| Crystal | Case | Functional | Remark | Result |
|---|---|---|---|---|
| amorphous ternary oxide containing indium and gallium in a mole ratio of 1 to 1 | O atom (neighbours Ga at 1.92 Å (which has 4 O), In at 2.12 Å (5 O), In at 2.15 Å (5 O); 2.53 Å from the defect) at an O vacancy (charge 0; the missing O was bonded to 3 Ga; nearest metals Ga at 1.5 Å, Ga at 1.7 Å, Ga at 2.5 Å, In at 3.0 Å and Ga at 3.3 Å) | r²SCAN ΔSCF | not checked against measurements; a learned potential made the glass | ΔEB(O 1s) with respect to the pristine-film O average -0.30 eV |
| clean W(110) surface | dicarbonyl(methylcyclopentadienyl)(nitrosyl)molybdenum adsorbed on a full inhibitor layer of (dimethylamino)trimethylsilane (bound by SiMe3(NMe2) → SiC5H14N* + ½ H2; 2.0 per nm²), 1.48 nm² cell, gas at 10 Pa | transition-state theory on r²SCAN+rVV10 | not checked against measurements; with estimated vibrations | log10 of the equilibrium fractional coverage of the molecular (non-dissociated) precursor state at 250 °C, ignoring its reactions -9.2 |
| amorphous multicomponent oxide with In, Ga and Zn cations in a mole ratio of 3:2:1 | In atom (bonded to 6 O; 2.69 Å from the defect) at interstitial H (charge +1; as a hydroxyl; nearest metals In at 2.5 Å, In at 2.7 Å, In at 2.7 Å, In at 2.9 Å and Ga at 2.9 Å) | HSE06 on r²SCAN geometries | such values missed their lab check, which had only other elements; a learned potential made the glass | ¹¹⁵In quadrupolar coupling constant C_Q -141 MHz |
| Co(CH2CHCH)(ads) → Co(ads) + CH2CHCH(ads) on Co(0001) | - | rev-vdW-DF2 | this method missed its lab check; the saddle has no imaginary mode on a rigid slab | activation energy from the adsorbed reactant 0.08 eV |
| densified amorphous SiO2 | one Cl2 molecule, at one cell's lowest site, centred 2.18 Å from the nearest atom of the undisturbed glass, closest contact Cl to O 2.44 Å | PBE0-D3(BJ) on r²SCAN+rVV10 geometries | not checked against measurements; the glass is a bond-switching model; for the intact gas, which may also react with the glass | solution energy (relative to the free gas, negative if bound) 0.97 eV |
| gaseous BCl2(OMe) | name: dichloro(methoxy)borane | ωB97X-D3(BJ) | - | ZPE correction 1.362 eV; minimum harmonic frequency ω_min 100 1/cm; max. harmonic vib. freq. 3180 1/cm |
| free-standing monolayer phosphorene with an In adatom | - | rev-vdW-DF2 | depends on the cell's size; a carrier spreads over the cell; not checked against measurements | binding energy of the free neutral atom to the sheet (positive if bound) 1.89 eV |
| amorphous InGaZnO4 quenched at 270 K/ps | O atom (bonded to 2 In and 2 Ga; 2.81 Å from the defect) at interstitial H (charge +1; as a hydroxyl; nearest metals Zn at 2.5 Å, In at 2.8 Å, In at 2.8 Å, Ga at 3.0 Å and In at 3.1 Å) | LAK on r²SCAN geometries | such values missed their lab check; a learned potential made the glass | NQCC C_Q for ¹⁷O 3.05 MHz |